* Ru4IrGa5 in P4/mmm: DFT (r2SCAN) nearest neighbours (Ru–Ga) 2.57 Å, nearest neighbours (Ir–Ga) 2.63 Å
* Y2Pd3PtGa4 in P-4m2: DFT (r2SCAN) states at the Fermi level 0.58 per eV per atom
* ScPd2Au in P4/mmm: DFT (r2SCAN) colour CIELAB (L*) 83, colour CIELAB (a*) 0.00, colour CIELAB (b*) -5, colour CIELAB (C*) 5
* Na2Si2S5 in Cmcm: DFT (r2SCAN) distance to the next valence band 0.00 eV
* K3HoV2O8 in P-3m1: DFT (r2SCAN) shear modulus 26.7 GPa, Young's modulus 68.0 GPa, Poisson ratio 0.27, density 3.75 g/cm³, hydrostatic bulk modulus 48.6 GPa, universal anisotropy index 2.0
* Y2Si9B36C in Cm: DFT (r2SCAN) elastic constant (C44) 170 GPa, elastic constant (C55) 173 GPa, elastic constant (C66) 120 GPa, elastic constant (C15) 2.2 GPa, elastic constant (C25) -3.6 GPa, elastic constant (C35) 26.8 GPa
* CaNi5Al7 in Imm2: DFT (r2SCAN) interband ε2 (0.5 eV) 112, interband ε2 (0.75 eV) 63, interband ε2 (1 eV) 41, interband ε2 (1.25 eV) 33, interband ε2 (1.5 eV) 23, interband ε2 (2 eV) 14
* Pa9O2N14 in P-3: DFT (r2SCAN) mean interband ε2 from 800 to 2500 nm 1.7
* K2NaMgBr5 in Cmc21: r2SCAN+rVV10 shifted to the HSE06 gap refractive index at long wavelengths 1.71, electronic permittivity 2.92, refractive index at 589 nm 1.74, birefringence at long wavelengths 0.015, birefringence at 589 nm 0.017, Abbe number 37
* Cs4U3Si4O17 in Cm: r2SCAN+U nearest neighbours (Si–O) 1.62 Å, nearest neighbours (U–O) 2.00 Å, nearest neighbours (Cs–O) 3.00 Å
* sarcopside-type Ni3(PO4)2 in P21/c: hybrid DFT (HSE06) sizes of the largest moments within atomic spheres (Ni) 1.73 μB
* Rb2KAl3F12 in R-3m: DFT (r2SCAN) energy above hull 5 meV/atom, cohesive energy 4.96 eV/atom, density 3.36 g/cm³
* Mg2AuGe in P4/mmm: DFT (r2SCAN) interband ε2 (3 eV) 8.0, interband ε2 (5 eV) 3.9
* VFe6Ge in P4/mmm: DFT (r2SCAN) mean Bader charge (V) 0.92 e, mean Bader charge (Fe) -0.08 e, mean Bader charge (Ge) -0.41 e
* Ni6O7 in P-1: r2SCAN+U magnetic moment 0.00 μB/atom
* LaYPTe in R3m: r2SCAN+rVV10 nearest neighbours (Y–P) 2.84 Å, nearest neighbours (La–P) 2.92 Å, nearest neighbours (Y–Te) 3.18 Å
* Sc2AlF9 in P-3m1: DFT (r2SCAN) field gradient Vzz (Sc) -0.32 ×10²¹ V/m², field gradient's asymmetry (Sc) 0.00, quadrupole coupling size (Sc) 1.72 MHz, highest NQR line (Sc) 0.369 MHz, field gradient Vzz (Al) 0.122 ×10²¹ V/m², field gradient's asymmetry (Al) 0.00
* YRh2Zn in P4/mmm: DFT (r2SCAN) mean Bader charge (Y) 1.60 e, mean Bader charge (Rh) -0.88 e, mean Bader charge (Zn) 0.16 e
* VMnFeGe in F-43m: DFT (r2SCAN) formation energy -0.14 eV/atom
* Y4PdSeS2 in P2/m: DFT (r2SCAN) unscreened plasma energy of free electrons 3.09 eV, least unscreened plasma energy over polarisations 2.78 eV, lowest plasmon 12.71 eV, plasmonic quality −ε1/ε2 at 633 nm 0.01, sunlight absorbed by an opaque piece 51 %, daylight through a 10 nm film 47 %
* Ba2AmTeO6 in R-3: DFT (r2SCAN) states at Fermi level with spin-orbit coupling 0.14 per eV per atom
* GaPSe4 in P222: r2SCAN+rVV10 shifted to the HSE06 gap refractive index at long wavelengths 2.43, electronic permittivity 5.90, refractive index at 589 nm 2.60, birefringence at long wavelengths 0.167, birefringence at 589 nm 0.173, onset of direct absorption at 1 per μm 2.73 eV
* Sr3Fe2RuO9 in P-3m1: r2SCAN+U absorption of a small sphere in water (400 to 700 nm) 12 μm²/μm³, absorption of a small sphere in water (700 to 1350 nm) 7.6 μm²/μm³
* FrNa5As2 in Immm: r2SCAN+rVV10 volume 32.9 Å³/atom